DFT results

* Mo2V2S5Se3 [Pm], Sb substituting for V (next to 1 S and 5 Se), 1 in 4: r2SCAN+rVV10 energy of substitution 4.76 eV
* Ag2MnGeS4 [I-4], substitutional P on the S site, 1 out of 16: HSE (remark: doubtful: it includes the strain energy of another functional's geometry) energy of substitution 1.99 eV
* InB4Sb5 [Cm], neutral B vacancy (site 1 of 2), 30-atom cell, from the pure elements: GGA-PBEsol formation enthalpy -0.75 eV
* Y2RhSi3 [P6_3/mmc], substitutional Lu on the Y site (next to 12 Si), 1 out of 8: r²SCAN energy of substitution 0.33 eV
* (110) TaV2W3 surface [P4/mmm], 8.8 Å slab: HSE theoretical bandgap energy 0.00 eV
* Sc4CuC2Sb [P-6m2], substitutional Ge on the Sb site, 1 out of 4: r²SCAN (remark: doubtful: the cells may differ in a second way, such as a distortion that only some of them made, so their differences needn't come from the stated change) ⟨d_NN⟩ (dopant site, 12-fold coordination) 3.205 angstrom
* Mg3La2Zn3 [R3m], (11-20) surface, 5.0 Å film: r²SCAN surface energy 0.96 J/m2
* Ta2GaC MAX phase [P6_3/mmc], substitutional Pt on the Ga site, 1 out of 8: r²SCAN near-Fermi-level density of states (DOS, window half-width ≈ 0.4 eV) 0.344 states/eV per atom
* (110) TaNb2Mo3 surface [Amm2], 7.8 Å slab: HSE theoretical bandgap energy 0.00 eV
* GeSi6C [Pmm2]: HSE near-Fermi-level density of states (DOS, window half-width ≈ 0.4 eV) 0.032 states/eV per atom
* Sc3RuCo2Sn3 [P-62m], (10-10) surface, 6.4 Å film: BEEF-vdW (remark: doubtful: it includes the strain energy of another functional's geometry) surface energy 1.49 J/m2
* Sr2FeNbO6 [Fm-3m], Zn substituting for Fe, 1 in 4: GGA-PBEsol (remark: not the ground state; doubtful: the moment doesn't fit the electron count, so bands are partly filled on this k-mesh) near-Fermi-level density of states (DOS, window half-width ≈ 0.4 eV) 0.289 states/eV per atom, electron spin polarization in an energy window around E_F -17.81 %, net μ_spin per cell 11.19 μ_B, largest atomic spin magnetic moment 3.054 μ_B
* (100) Tl2MnSiSe4 surface [I-42m], 7.9 Å slab: HISS (remark: not the ground state) largest atomic spin magnetic moment 4.602 μ_B
* BaYB12 [P4/mmm]: MN15-L near-Fermi-level density of states (DOS, window half-width ≈ 0.4 eV) 0.068 states/eV per atom
* In2TeSe [P-3m1]: rev-vdW-DF2 (remark: doubtful: the gap is so narrow that the bands may be crossed or inverted) theoretical lowest direct bandgap 0.032 eV
* chalcopyrite AgInS2 [I-42d], Si substituting for Ag, 1 in 10: r2SCAN+D3(BJ)-ATM (remark: doubtful: it includes the strain energy of another functional's geometry) energy of substitution 2.56 eV